When V,N-codoped polar orthorhombic Hf0.5Zr0.5O2 (Pca2₁) with V on 6.25% of cation sites and N on 3.12% of anion sites (stress-free, one quasi-random Hf15Zr15V2O62N2 cell, single domain, axis 1 the long one and 3 along the polarization as counted from fluorite) is calculated with HSE06 (remark: not checked against measurements), the piezoelectric tensor component e31 is -2.79 C/m², the piezoelectric tensor component e32 is -1.78 C/m², the piezoelectric tensor component e15 is -0.57 C/m² and the piezoelectric tensor component e24 is 0.54 C/m².
We ran r²SCAN + Landauer transport on the asymmetric 48.2° grain boundary (5 -7 1)/(-1 -1 1) (Σ15) in CsCl-type NiAl (remark: this method missed its lab check on pure metals' clean boundaries) and found that its specific resistance is 0.851 fΩ m², its mean electron reflection probability for incidence from the (5 -7 1) grain is 46.0 %, its mean electron reflection probability for incidence from the (-1 -1 1) grain is 48.6 % and its Landauer conductance per unit area is 0.5558 ×10¹⁵ S/m².
When the reaction Si-N + NH3 → Si-NH2 + H-N of one molecule with one Si-N bond in silicon-rich hydrogenated amorphous silicon nitride (SiN:H) with 13% H (modelled as Si52N56H16) (at one 1.75 Å bond picked as typical, with the attacked Si bonded to 4 N, and the leaving N to 3 Si at angles of 118° and 127° to the bond) is calculated with rev-vdW-DF2 on r²SCAN+rVV10 geometries (remark: the same calculation in r2SCAN+rVV10 missed its lab check on reaction energies; the glass is a bond-switching model; the attacked bond doesn't fully break), the energy change on reaction, starting from the free gas and the gas-free glass (negative when favoured) is 1.67 eV.
When SiMe3(NMe2) adsorbed on hydroxylated hexagonal La2O3(0001), with 10.0 OH per nm² (coverage 0.83 per nm², intact) is calculated with r²SCAN+rVV10 (remark: one of several forms of this termination; the surface is metastable, as it has a lower form), the length of the shortest O-H···N H-bond, measured from the surface H atom to the acceptor is 1.91 angstrom and the largest change in silicon-nitrogen bond length on adsorption is 0.010 angstrom.
We ran rev-vdW-DF2 on IrCl(CO)3 adsorbed on Al/Ir-terminated IrAl(110) (remark: this method missed its lab check; some starts fell apart, so it may be short-lived) and found that its surface binding energy of the adsorbate, E_b (negative if bound) is -3.05 eV and its formation energy referenced to solid Ir and gas-phase CH4, H2O, HCl and H2 is 3.27 eV.
When the gas-phase reaction WF5(hmds) → WF5 + hmds (hmds: bis(trimethylsilyl)amido) is calculated with r²SCAN-D4//PBE0-D3(BJ) (remark: not checked against measurements), the DH_298 (bond dissociation enthalpy) is 362.3 kJ/mol.
We ran r²SCAN+rVV10 on a short-circuited SrVO3/BaTiO3/SrVO3 (001) capacitor with a tetragonal P4mm film and SrO-terminated electrodes (17 cation planes thick, ending in TiO2, cubic perovskite SrVO3 strained to fit the film, abrupt single-domain model, planes counted from the interface that the polarization points away from) (remark: not checked against measurements) and found that its avg. cation Bader charge, cation plane no. 7 is 2.30 e, its avg. cation Bader charge, cation plane no. 8 is 1.56 e, its avg. cation Bader charge, cation plane no. 9 is 2.30 e, its avg. cation Bader charge, cation plane no. 10 is 1.56 e, its avg. cation Bader charge, cation plane no. 11 is 2.30 e and its avg. cation Bader charge, cation plane no. 12 is 1.56 e.
We ran HSE06 on oxygen interstitial (O_i) in amorphous In-Zn oxide with In:Zn = 1:1 (at a site where it rests at charge 0 as a peroxide ion, with O bonded to Zn at 2.02 Å, In at 2.24 Å, and O bonded to In at 2.19 Å, In at 2.32 Å) (remark: a learned potential made the glass; not checked against measurements, and a related check on crystals missed; a single hole may be bound too weakly; one site in one model; includes a lasting rearrangement of the glass) and found that its effective Hubbard correlation energy U of the defect is -1.26 eV.
When the removal of one surface atom as NH3(g) on AlN (10-10) surface, bare before adsorption, with 13.0 × 10¹⁴ H atoms/cm² adsorbed (0.93 nm² cell) is calculated with rev-vdW-DF2//r²SCAN+rVV10 (remark: not checked against measurements; an upper bound), the lowest-energy removal cost among the sites examined, any ligands taken off the surface is 5.72 eV.
We ran r²SCAN+rVV10 on a top Hf atom (originally bonded to 5 F and 1 O) carrying 3 HCOO (the surface has 3 F fewer) on am-HfO2 with 6.7 F per nm² of surface (1.19 nm² cell) (remark: a state may be metastable; one patch of a glass that a learned potential made; the surface is metastable, as it has a lower form) and found that its Hf Bader charge is 2.81 e, its Q_Bader(ligands, total) is -2.21 e, its displacement of the Hf atom away from the surface is 0.07 angstrom, its smallest bond length linking the hafnium atom to the surface is 1.94 angstrom and its number of bonds still linking the Hf atom to the surface is 4.
We ran r2SCAN on an O atom (neighbours Ga at 1.82 Å (which has 3 O), Ga at 1.84 Å (4 O), Zn at 1.99 Å (4 O); 3.02 Å from the defect) at an O vacancy (charge +1; the missing O was bonded to 1 In, 1 Ga and 1 Zn; nearest metals Zn at 1.7 Å, Ga at 2.1 Å, In at 2.5 Å, Ga at 3.2 Å and Ga at 3.5 Å) in a-InGaZnO4 (cooling rate 270 K/ps) (remark: a learned potential made the glass; this form is never the stable one in HSE06) and found that its s-like net spin within the atom's PAW radius is 0.002 electrons and its p spin population ρ_p inside the atom's PAW sphere is 0.055 electrons.
We ran RPBE at r²SCAN's lattice on H in an interstitial position in corundum (Al2O3) (charge +1, C1 symmetry, local vibrational mode: the highest of 3, mainly a stretch of O-H) (remark: rough, as the stretch pulls hard on its neighbours) and found that its wave number within the harmonic approximation is 3013 1/cm.
When the etch reaction CoCl2(s) + 2 H(Me2amd)(g) → Co(Me2amd)2(g) + 2 HCl(g) (Me2amd = N,N'-dimethylacetamidinate) of solid CoCl2 in R-3m is calculated with rev-vdW-DF2//r²SCAN+rVV10 (remark: only r2SCAN+rVV10 has a lab check's verdict; another spin state is close in energy), the overall reaction energy per atom removed is 1.96 eV.
When a surface Ge atom (bonded to 3 Ge, and to O of the adsorbate; 0.7 Å below the adsorbate-free surface's top heavy atom) beside intact adsorbed MeOH on clean (100) surface of germanium with p(2×2) ordering of buckled dimers (coverage 0.78 per nm²) is calculated with r²SCAN+rVV10, the shortest Ge–Ge bond length is 2.47 angstrom, the length of the longest germanium–germanium bond is 2.55 angstrom and the substrate–adsorbate bond distance d(Ge–O) is 2.13 angstrom.
We ran r²SCAN+rVV10 on wurtzite-structure AlN containing 8.33 at.% boron and 8.33 at.% gadolinium relative to total cations (stress-free, one quasi-random Al40B4Gd4N48 cell) and found that its mean in-plane Born effective charge of N (plane normal to c) is -2.61 e and its mean Z*_zz of N (z ∥ c) is -2.76 e.
We ran harmonic transition-state theory on optB88-vdW//rev-vdW-DF2 on the reaction CH3CCCCH3* + O* → CH3CCCCH2* + OH* on Mo(110) (remark: the same calculation in rev-vdW-DF2 missed its lab check on barriers) and found that its log10 of the forward rate constant in s⁻¹ at 200 °C, per site at unit coverages is -2.6, its log10 of the forward rate constant in s⁻¹ at 300 °C, per site at unit coverages is 0.0, its log10 of the forward rate constant in s⁻¹ at 400 °C, per site at unit coverages is 1.9 and its log10 k_b (s⁻¹ per site, unit coverages) at 300 °C is 8.9.
We ran LDA on perovskite LaScO3 ((110) film at -2% biaxial strain, space group Pnma, pseudocubic axes a ≤ b, single domain at 0 K and fixed strain) (remark: not checked against measurements) and found that its smallest eigenvalue of the static dielectric tensor is 26.2, its intermediate principal value of the static permittivity tensor is 27.1 and its maximum principal static relative permittivity is 28.7.
When Si-O scission by H3PO4(aq) in Si(OH)3-OTi(OH)3 (Ti silicate cluster) (3 further explicit waters, etchant at 1 mol/L, associative path) is calculated with B3LYP-D4/C-PCM (remark: this method missed its lab check; a lower path may exist; the metal has fewer neighbors than in many solids, so may react far more easily than its film; the metal may hold too few waters; forms with a further bridge, which can be much lower, were left out), the free energy difference at 25 °C between the two points that fix the ωB97M-V barrier (upper minus lower) is 69.1 kJ/mol.
When gaseous GeMeBr3 (name: tribromo(methyl)germane) is calculated with binary-encounter-Bethe (BEB) theory on Hartree-Fock orbitals with an ωB97M-V threshold (remark: not checked against measurements), the electron-impact total ionization cross section (TICS) at 12 eV is 0.405 Å², the electron-impact total ionization cross section (TICS) at 15 eV is 2.90 Å², the electron-impact total ionization cross section (TICS) at 20 eV is 7.28 Å², the electron-impact total ionization cross section (TICS) at 30 eV is 12.8 Å², the electron-impact total ionization cross section (TICS) at 50 eV is 16.7 Å² and the electron-impact total ionization cross section (TICS) at 70 eV is 17.1 Å².
When a Ga atom (bonded to 4 O; 3.93 Å from the defect) at interstitial H (charge -1; as H on metal; nearest metals Zn at 1.7 Å, Zn at 2.1 Å, Ga at 2.5 Å, In at 3.2 Å and Zn at 3.4 Å) in a-InGaZnO (In:Ga:Zn = 1:3:2) is calculated with r2SCAN (remark: such values missed their lab check; a learned potential made the glass; usually not the lowest form at this charge), the gallium-71 quadrupolar coupling C_Q is -21.2 MHz and the EFG asymmetry parameter η is 0.37.
We ran r²SCAN+rVV10 on the reaction O-H* + TiCl4 → O-TiCl3* + HCl (first ligand exchange) on hydroxylated β-Ga2O3(010) with 5.8 terminal and 5.8 bridging OH/nm² (1.37 nm² cell) (remark: not checked against measurements; other bonds change too) and found that its reaction energy with both reactants and products at infinite separation is -0.95 eV, its pre-desorption reaction energy, from separated reactants to adsorbed products is -1.46 eV and its desorption energy of the gaseous product is 0.51 eV.
We ran rev-vdW-DF2 on *TiBr4 + *AlH2 → *AlH2Br + *TiBr3 on Al-terminated Al3Ti(110) (remark: this method missed its lab check; the program warned about an electronic state) and found that its activation energy relative to the separately adsorbed reactants is 0.22 eV.
When a 4-atom Cu cluster on bare wurtzite ZnO(10-10) (unreacted with the surface) is calculated with PBEsol (remark: the same calculation in r2SCAN+rVV10 missed its lab check; the flat form isn't level), the energy of the heaped or upright form less the flat-lying form is 0.49 eV.
We ran PBEsol on r²SCAN geometries on interstitial Ga in a bond-switching model of normal-density amorphous SiO2 (Fermi level at mid-gap) (remark: not checked against measurements; the glass is a bond-switching model) and found that its charge state with the lowest formation energy is 1 e.